Q: What does DFT (r2SCAN) give for O vacancy with added S near the amorphous HfO2/amorphous SiO2 interface (in the amorphous HfO2, 1.2 Å away from interface 1) (remark: one site in one model; a metastable level in HSE06; the defect moves or rebonds away from this site; includes a wider rearrangement of the stack; the same calculation in HSE06 missed its lab check)?
A: The (+4/+3) charge transition level above the VBM of amorphous HfO2 is 2.13 eV.

Q: What does hybrid DFT (HSE06) give for interstitial O atom in the vicinity of the a-HfO2/a-Al2O3 interface (charge-dependent bonding (+2: 1 Hf + 2 O, -2: 3 Hf), 4.4 Å within a-HfO2 from interface 2) (remark: one site in one model; a metastable level; the glass itself may hold the carrier; not converged with the cell's size; this method missed its lab check)?
A: The (-1/-2) charge transition level above the VBM of amorphous HfO2 is 0.64 eV, the thermodynamic transition level (-1/-2), energy below the conduction band minimum of amorphous HfO2 is 4.92 eV, the (-1/-2) charge transition level above the VBM of amorphous Al2O3 is 0.38 eV and the thermodynamic transition level (-1/-2), energy below the conduction band minimum of amorphous Al2O3 is 5.06 eV.